Simulation summary

r2SCAN+rVV10 gives the reaction NH3 → NH2* + H* (dissociative adsorption) on adsorbate-free InAs(110) (surface cell area 1.57 nm²) a d(H–As) at the TS (bond formed) of 1.65 Å, a d(N–In) at the TS (bond formed) of 2.10 Å, a d(H–N) at the TS (bond cleaved) of 1.64 Å and a lower bound on the imaginary mode frequency at the first-order saddle point of 567 cm^-1.